Computed values

Q: What does DFT-PBEsol give for Y$_2$CuZn$_4$Ga$_3$ in P-4m2, no. 115?
A: The length of lattice vector a is 4.049 Å, the cell parameter along the c axis is 10.48 Å, the theoretical density is 6.883 g/cm³, the average nearest-neighbor distance is 2.561 Å and the mean nearest-neighbour (NN) distance of yttrium for a coordination number of 16 is 3.206 Å.